Within r2SCAN, rhombohedral TlMg₇Zn₆Te₇Se₇ (011̄2) (No. 146) is found to have a surface formation energy of 0.4 J m-2.
Within r2SCAN, rhombohedral iron titanium nitride Fe₃TiN₄ (011̄5) (No. 166) is found to have a surface formation energy of 1.0 J m-2.
The (110) surface of Ag4Mg14InSbTe20 (I-4) was studied in r²SCAN+rVV10 (remark: may be polar), where its surface formation energy equals 0.5 J m-2.
rhombohedral tin arsenide Sn₅As₆ (0001) (No. 160) was studied in r2SCAN, where its surface formation energy equals 0.1 J m-2.
The (1 0 3) facet of orthorhombic Mo₉Zn₇Al₂₀ intermetallic (No. 69) was studied in r2SCAN, where its surface formation energy equals 1.8 J m-2.
Within r²SCAN+rVV10, monoclinic Ag₂Al₂Te₃Se (0 0 1) (No. 5) is found to have a surface formation energy of 0.5 J m-2.
The (100) surface of Ag2AuIn3O6 (C2/m) was studied in r²SCAN+rVV10, where its surface formation energy equals 1.0 J m-2.
Within r2SCAN, cation-ordered orthorhombic ZnTiN₂ (3 2 0) (remark: may be polar) is found to have a surface formation energy of 1.9 J m-2.
The (031) surface of Pt3Ga2GeSi3 (Imm2) was studied in r2SCAN, where its surface formation energy equals 0.9 J m-2.
cubic cesium thallium silver chloride Cs₂TlAgCl₆ (2 1 0) (No. 225) was studied in r²SCAN+rVV10, where its surface formation energy equals 0.3 J m-2.
Within r2SCAN, tetragonal chromium gold boride Cr₂AuB₂ (0 0 1) (No. 119) is found to have a surface formation energy of 1.4 J m-2.
Within r2SCAN, the (1 0 3) facet of tetragonal MoBe₂ intermetallic (No. 139) is found to have a surface formation energy of 2.2 J m-2.